## FeAlO2(OH)2 (Cc)
r2SCAN+U results
formation energy: -1.99 eV/atom

## intermetallic GdGaAl (Imm2)
r2SCAN results
formation energy: -0.62 eV/atom

## cesium manganese oxide Cs3MnO4 (Imm2)
r2SCAN+U results
mean atomic volume: 23.4 Å3/atom

## potassium copper vanadium sulfide KCu2VS4 (Ama2)
r2SCAN, on the structure from r2SCAN results
ion-clamped dielectric constant from the r2SCAN meta-GGA: 5.59